Simulation summary

LDA predicts that ZnRh3Ca2 (R-3m, rhombohedral) has a N(E) within ~0.2 eV of EF of 0.889 states/eV per atom.
PBEsol predicts that Bi2PdRuHf2 (I-42d, tetragonal) has a ΔEf of -0.46 eV atom⁻¹.
PBEsol gives NiFr2H4 (I4/mmm, tetragonal) (pressure: 1.5 GPa) a lowest photon energy hν with α ≥ 10 μm⁻¹ of 2.624 eV, a reflectivity R(λ = 589 nm) of 14.14 %, a refractive index at a wavelength of 589 nm of 2.165, a 589 nm extinction coefficient of 0.264, a refractive index at a wavelength of 193 nm of 1.941 and a 193 nm extinction coefficient of 0.855.
rMS-RPBEl predicts that Zn2Al3 (P-3m1) (on the lattice of Au2Al3) (remark: doubtful) has a N(E) within ~0.2 eV of EF of 0.441 states/eV per atom.
PET-OMAD-S (machine-learned potential) gives In3Ir2RuSc3 (P-62m, hexagonal) a lowest Γ-point phonon frequency excluding acoustic modes (imaginary reported as negative) of 71.00 1/cm.
vdW-DF predicts that Ag5Pd4 (C2/m, monoclinic) has a N(E) within ~0.2 eV of EF of 0.334 states/eV per atom.
MS1 gives Ga2MgS4 (R3m, rhombohedral) a theoretical band gap of 1.12 eV.
HSE06+D3 predicts that SbNS2Cl6 (Immm, orthorhombic) has a theoretical Eg (direct) of 3.043 eV and a reciprocal of the direction-averaged inverse hole effective mass of 1.598 m0.